orthorhombic K2ZnS2 [Ibam, No. 72] was studied in r²SCAN+rVV10, where its mean Bader basin volume (K) equals 21.8 Å³, its mean Bader basin volume (Zn) equals 12.4 Å³ and its mean Bader basin volume (S) equals 36.0 Å³.

Within r²SCAN, trigonal BaMnP2S8 [P-3, No. 147] is found to have a mean Bader basin volume (Ba) of 26.4 Å³, a mean Bader basin volume (Mn) of 9.5 Å³, a mean Bader basin volume (P) of 10.7 Å³ and a mean Bader basin volume (S) of 25.3 Å³.

Within r²SCAN+U, tetragonal MgMnInO4 [P4122, No. 91] is found to have a mean Bader basin volume (Mg) of 4.6 Å³, a mean Bader basin volume (Mn) of 7.9 Å³, a mean Bader basin volume (In) of 14.3 Å³ and a mean Bader basin volume (O) of 13.5 Å³.

Ac2CoRhO6 [P21/c] was studied in r²SCAN+U, where its mean Bader basin volume (Co) equals 8.3 Å³, its mean Bader basin volume (Rh) equals 10.6 Å³, its mean Bader basin volume (Ac) equals 20.0 Å³ and its mean Bader basin volume (O) equals 11.7 Å³.

orthorhombic BaAu2Al4 [Pnma, No. 62] was studied in r²SCAN, where its mean Bader basin volume (Ba) equals 26.6 Å³, its mean Bader basin volume (Au) equals 35.7 Å³ and its mean Bader basin volume (Al) equals 12.1 Å³.

Within r²SCAN, rhombohedral Ir3Cu2 [R-3m, No. 166] is found to have a mean Bader basin volume (Ir) of 15.2 Å³ and a mean Bader basin volume (Cu) of 10.6 Å³.

Within r²SCAN, CaCu2S2 [Pnma] is found to have a mean Bader basin volume (Ca) of 13.5 Å³, a mean Bader basin volume (Cu) of 12.7 Å³ and a mean Bader basin volume (S) of 23.0 Å³.

tetragonal SrPd2In2 [P4/nmm, No. 129] was studied in r²SCAN, where its mean Bader basin volume (Sr) equals 20.1 Å³, its mean Bader basin volume (Pd) equals 25.7 Å³ and its mean Bader basin volume (In) equals 23.0 Å³.

orthorhombic Pd2PtAg5 [Immm, No. 71] was studied in r²SCAN, where its mean Bader basin volume (Pd) equals 16.3 Å³, its mean Bader basin volume (Pt) equals 19.5 Å³ and its mean Bader basin volume (Ag) equals 16.0 Å³.

Within r²SCAN, SrGa4O7 [C2/c] is found to have a mean Bader basin volume (Sr) of 17.9 Å³, a mean Bader basin volume (Ga) of 8.9 Å³ and a mean Bader basin volume (O) of 16.7 Å³.

Within r²SCAN, orthorhombic CaLaNiZn [Amm2, No. 38] is found to have a mean Bader basin volume (Ca) of 15.9 Å³, a mean Bader basin volume (La) of 27.0 Å³, a mean Bader basin volume (Ni) of 25.9 Å³ and a mean Bader basin volume (Zn) of 28.8 Å³.

Within r²SCAN, cubic WO3 [Im-3, No. 204] is found to have a mean Bader basin volume (W) of 8.6 Å³ and a mean Bader basin volume (O) of 14.3 Å³.

Within r²SCAN+U, cubic Ra2FePaO6 [Fm-3m, No. 225] is found to have a mean Bader basin volume (Ra) of 25.0 Å³, a mean Bader basin volume (Fe) of 7.9 Å³, a mean Bader basin volume (Pa) of 15.0 Å³ and a mean Bader basin volume (O) of 13.6 Å³.

Within r²SCAN, WCoNi [Imm2] is found to have a mean Bader basin volume (W) of 14.2 Å³, a mean Bader basin volume (Co) of 11.3 Å³ and a mean Bader basin volume (Ni) of 11.4 Å³.

tetragonal Ni2FeGe [P4/mmm, No. 123] was studied in r²SCAN, where its mean Bader basin volume (Ni) equals 11.3 Å³, its mean Bader basin volume (Fe) equals 10.4 Å³ and its mean Bader basin volume (Ge) equals 13.3 Å³.

Y4Pd12Al [Im-3m] was studied in r²SCAN, where its mean Bader basin volume (Y) equals 13.9 Å³, its mean Bader basin volume (Pd) equals 19.5 Å³ and its mean Bader basin volume (Al) equals 5.6 Å³.